First-principles data

Crystal & Theory & Remark & d(Cu)_min at the bottom of the step [Å] & Bader charge at the foot of the step [e] & Magnitude of the Hirshfeld spin moment at the step's foot [μ_B] \\
\hline
single Cu adatom at a B-type step on Cu(111) with Ti in every other edge site & PBEsol & the added element's arrangement is assumed & 2.37 & -0.18 & 0.00 \\